Computed values

compound, method, remark, "log10 of the backward rate constant in s⁻¹ (300 °C, per site at unit coverages)"
surface reaction between Al(CH3)3* and MoI4* giving Al(CH3)3I* and MoI3* on molybdenum (110), harmonic transition-state theory on r2SCAN+rVV10//rev-vdW-DF2, "the same calculation in rev-vdW-DF2 missed its lab check on barriers; an adsorbate has partly split; a pose with a barely broken bond is lower; a bond is so stretched that an adsorbate may be little more than its pieces; close to its periodic image, so may depend on the cell's size; a lower minimum than the products' lies just after the saddle; only an estimate, as no saddle converged; a reactant or product has no intact minimum", 13.1